With DFT-HSE06, we obtain for KPbAsCl₆ in P312, No. 149 a calculated band gap of 3.90 eV.